Simulation summary

## Cd2SnSiP4 (100) surface (I-4), 14.4 Å film
HSE06 hybrid DFT results
electron affinity χ: 3.8 eV

## Cd5OS4 (100) surface (I-4m2), 8.1 Å film
HISS results
remark: doubtful: the cells may differ in a second way, such as a distortion that only some of them made, so their differences needn't come from the stated change
electron affinity χ: 4.1 eV

## ScSiTe3 (P-31m), atomically thin sheet, 2 layers
N12 results
electron affinity χ: 4.5 eV

## Ba2HgPSb (010) surface (P21/m), 11.7 Å film
DFT (PBEsol) results
electron affinity χ: 3.2 eV

## Na4LiI5 (100) surface (Immm), 4.4 Å film
HSE12 results
electron affinity χ: 2.0 eV

## Sn2Ge3SeTe4 (R3m), (11-20) surface, 8.7 Å film
HSE06 hybrid DFT results
electron affinity χ: 3.9 eV

## In8Te2Se3S3 (Cm), atomically thin sheet, 1 layer
r²SCAN+D3(BJ)-ATM results
remark: doubtful
electron affinity χ: 4.1 eV

## Sb2SeTe2 (P2/m), atomically thin sheet, 2 layers
HSE06+D3 results
electron affinity χ: 4.4 eV

## CoVO4 (100) surface (C2/m), 11.0 Å film
DFT (PBEsol) results
electron affinity χ: 7.3 eV

## MgCd3STe3 (11-20) surface (R3m), 11.2 Å film
r2SCAN meta-GGA results
electron affinity χ: 3.9 eV

## In3GaSe4 (Cm), sheet, 1 layer
r²SCAN+rVV10 results
remark: doubtful
electron affinity χ: 4.2 eV

## Cd3S2Te (Imm2), (100) surface, 6.4 Å film
PBEsol+D3(BJ) results
electron affinity χ: 4.0 eV

## CdI2 (R-3m), atomically thin sheet, 3 layers
r²SCAN+D3(BJ) results
electron affinity χ: 3.8 eV

## SrIn2SnO6, (11-20) film, about 11 Å thick (on the ordered crystal's own axes)
WC results
electron affinity χ: 4.6 eV

## IrSiTe (100) surface (P21/c), 11.5 Å film
r2SCAN meta-GGA results
electron affinity χ: 4.8 eV

## MgAg2GeSe4 (I-4), (100) surface, 14.8 Å film
TASK results
electron affinity χ: 4.8 eV

## Pb5SSe2Te2 (110) surface (I4mm), 8.8 Å film
GAM results
electron affinity χ: 3.6 eV

## Mg2CdSe2Te (100) surface (Cmc21), 19.6 Å film
HSEsol results
electron affinity χ: 3.5 eV

## K2CdO2 (010) surface (Pbcn), 6.1 Å film
HSE06 hybrid DFT results
remark: doubtful: the cells may differ in a second way, such as a distortion that only some of them made, so their differences needn't come from the stated change
electron affinity χ: 1.7 eV

## Cs2Rb2HgBi2 (11-20) surface (R-3m), 6.4 Å film
HSE06 hybrid DFT results
electron affinity χ: 1.5 eV

## PbCd2SeTe2 (010) surface (Cm), 11.3 Å film
DFT-LDA results
electron affinity χ: 3.9 eV

## HfSn2S2Se4, neutral selenium vacancy defect (v_Se) (next to 2 Hf and 1 Sn) in a sheet, 27-atom cell
optB88-vdW results
remark: doubtful
electron affinity χ: 5.5 eV

## Hf2CN4 (P-3m1), (10-11) surface, 11.3 Å film
HISS+SOC results
electron affinity χ: 2.3 eV

## CsRb4F5 (010) surface (C2/m), 6.0 Å film
DFT (PBEsol) results
electron affinity χ: 1.0 eV